hydroxylated alpha-phase Al2O3 (0001) with 15.3 × 10¹⁴ bridging OH groups per cm², Al atom (in C2H6AlO3; bonded to O and C, and to 3 O of the surface) of the adsorbed product of the step O-AlMe2* + O3 → O-AlMe(OOOMe)* (earlier: AlMe3 monomer binds at O-H and loses Me as CH4), coverage 0.73 × 10¹⁴ cm⁻² by r2SCAN on r2SCAN+rVV10 geometries (remark: the product may have lower forms) => Bader charge of Al (ground state) 2.43 e, Bader charge of Al (with the core hole, counting its charge) 2.73 e, adsorbate's gain of Bader electrons with the core hole (which overstates the charge transfer) 0.28